Q: What does r²SCAN+rVV10 give for a single Co adatom on Au(111) under 3% of biaxial compression (remark: this method missed its lab check on metal adatoms)?
A: The atomic adsorption energy with respect to the isolated atom (negative means binding) is -3.062 eV.

Task: estimate the PBEsol + Kubo-Greenwood result for randomly distributed Ge_W substitutional defects in cubic tungsten (Im-3m) (3.0 defects per 100 lattice sites, static lattice, directionally averaged) (remark: spin-orbit coupling, which is left out, would probably raise it).
Answer: electrical resistivity in the T → 0 limit 25.6 micro-ohm cm and concentration-normalised residual resistivity of the defects 8.5 μΩ cm per % of sites

Q: What does PBE0-D3(BJ)//ωB97X-D3(BJ) give for the gas-phase ligand-exchange reaction SiF3CH2CH3 + Zn(C2H5)2 → SiF2(CH2CH3)2 + Zn(C2H5)F (remark: not checked against measurements)?
A: The heat of reaction ΔH at 298 K is 29.1 kJ/mol.

Q: What does HSE give for a defect pair of a native O interstitial and Zr at the Si position in α-quartz silica (charge -1, spin 1/2, about C1 symmetry, nucleus: Si with 5 O at 1.66 to 1.79 Å, 1.79 Å from the atom with the most spin) (remark: the isotropic part lacks core polarization)?
A: The ²⁹Si principal hyperfine coupling constant (smallest in magnitude) is 39.8 MHz, the ²⁹Si A-tensor principal component of second-largest magnitude is 43.1 MHz and the ²⁹Si principal hyperfine coupling constant of largest magnitude is 44.2 MHz.

Q: What does r²SCAN give for the interstitial-substitutional N-P pair (P on the Mo site) in cubic molybdenum (Im-3m) (108-site cell, d_pair = 3.52 Å, 2 host neighbors in common, CN(N–Mo) = 6)?
A: The relaxation volume difference ΔΩ_rel (pair minus sum of isolated defects) is 0.1 Å3, the greatest distance moved by a host atom is 0.37 Å, the N Bader charge is -1.50 e, the closest N-Mo contact is 1.93 Å, the P Bader charge is -1.00 e and the closest P-Mo contact is 2.66 Å.

Q: What does r²SCAN+rVV10 give for the band of the in-plane vibration of H bonded to three Ru (mixed with the bend of NH bonded to three Ru; 2 modes per cell) at the reacting site after the step NH2* → NH* + H* (earlier: NH2 is adsorbed alone) on bare Ru(0001) surface (cell area 1.0 nm²) (remark: not checked against measurements; the product may have lower forms)?
A: The infrared intensity per cell for polarization perpendicular to the surface is 0.0 km/mol.

Q: What does PBEsol on HSE06 geometries give for B on Mg's site next to Li on Mg's site in MgO (Fm-3m) (charge +1, spin 1/2, about Cs symmetry, nucleus: B with 3 O at 1.39 to 1.42 Å, 2 Mg at 2.41 Å and 1 Li at 2.44 Å, part of the defect, 2.79 Å from the atom with the most spin) (remark: HSE06, which gave the structure, may spread the hole too far)?
A: The ¹¹B Fermi contact term A_iso is -0.41 MHz, the axial part b of the boron-11 hyperfine tensor (where A∥ = a + 2b) is 0.47 MHz, the nuclear quadrupole coupling constant of ¹¹B is 3.15 MHz and the integrated spin magnetization in the atom's Voronoi volume is -0.001 electrons.

Q: What does DD-r²SCAN give for Sn at the Ti position in anatase titanium dioxide (I4_1/amd) (overall spin moment 1 μB when the defect charge is +1, 0 μB when it is 0) (remark: the host itself traps this carrier about as well)?
A: The (+/0) charge transition level above the VBM is 0.80 eV and the donor ionization energy (+/0) is 3.17 eV.

Q: What does HSE give for amorphous indium gallium oxide (In:Ga = 2:1 in atomic ratio) with interstitial hydrogen (O of the OH group coordinated to 1 In + 2 Ga, avg. of 6 sites, εF at CBM, vs. 1/2 H2) (remark: a learned potential made the glass; not checked against measurements)?
A: The formation energy in charge state +1 is -0.80 eV.

Task: estimate the ωB97X-D3(BJ) result for the TaI4 + SiCl3I abstraction channel of the gas-phase TaI5 + SiCl3 reaction.
Answer: entropy change of the reaction at 298 K and 1 bar 1.2 J/(mol K)

Task: estimate the r²SCAN+rVV10 result for a single In adatom on bare CoSi2(111), ending in a Si-Co-Si trilayer.
Answer: adatom–Co bond length (shortest) at the lowest-barrier diffusion transition state 2.75 Å, zTS − z_top(clean) for the lowest-barrier hop 1.93 Å, Bader charge at the transition state of the lowest-barrier hop 0.47 e and magnitude of the adatom's Hirshfeld magnetic moment (spin only) at the easiest hop's transition state 0.00 μ_B

Task: estimate the HSE result for an N vacancy with added H near the interface of Si3N4 on the polar faces of GaN (3.9 Å into the GaN from interface 1, the Ga face, (0001), of GaN against Si3N4) (remark: one site in one model).
Answer: total spin magnetic moment (q = -1) 1 μ_B, shortest bond distance from the H atom, to a neighbouring Ga, charge state -1 1.587 Å, IAO partial charge on H (charge state -1) -0.14 e and largest Hirshfeld-projected spin on any one atom, an Ga atom, charge state -1 0.23 μ_B

Q: What does TASK on r²SCAN geometries give for 4H-SiC (P63mc) doped with sulfur to 3.0×10²¹ cm⁻³ (6.25% of the silicon sites) (neutral impurity under periodic boundary conditions, cubic-like (k) site surrounded by 4 C, site-symmetry group m (Cs), cell held at the undoped r2SCAN lattice, without spin-orbit coupling) (remark: not checked against measurements; one dopant per cell can't show mixed charge states)?
A: The number of free carriers each dopant contributes to the host bands is 0.00.

Task: estimate the harmonic transition-state theory on RPBE//rev-vdW-DF2 result for the reaction Ti(CH3)Cl3* → Ti(CH2)Cl3* + H* on Si-terminated C54-TiSi2(111) precovered with 17.6 Ti per nm² (1.36 nm² cell) (remark: the program warned about an electronic state; it may split as it lands; may be too fast, as any rise to the separated fragments isn't counted).
Answer: log10 of the rate constant of the forward reaction in s⁻¹ at 200 °C 9.3, log10 of the rate constant of the forward reaction in s⁻¹ at 300 °C 9.9 and log10 of the rate constant of the forward reaction in s⁻¹ at 400 °C 10.4

Q: What does LAK on r²SCAN geometries give for an O atom (bonded to 2 In, 1 Ga and 1 Zn; 3.36 Å from the defect) at interstitial H (charge -1; as a hydroxyl; nearest metals In at 2.6 Å, Ga at 2.6 Å, In at 2.7 Å, Ga at 2.8 Å and In at 2.8 Å) in amorphous mixed oxide of indium, gallium and zinc in the atomic proportions 2:3:1 (remark: such values missed their lab check; a learned potential made the glass; metals trap two of the electrons, and in HSE06 such forms are almost never as stable as charge +1; includes a lasting rearrangement of the glass)?
A: The electric quadrupole coupling constant C_Q of the O-17 nucleus is -4.70 MHz.

Task: estimate the HSE06-D3(BJ)//r²SCAN+rVV10 result for the reaction Fe(CH3)* + Cl* → Fe vacancy + FeCl(CH3)(g) at a top Fe atom (originally bonded to 5 Cl) on (10-14) FeCl2 (1.50 nm² surface cell) (remark: not checked against measurements; includes a rearrangement of the surface; the vacancy's form may be peculiar to r2SCAN+rVV10).
Answer: desorption energy (E_des) of the etch product 3.03 eV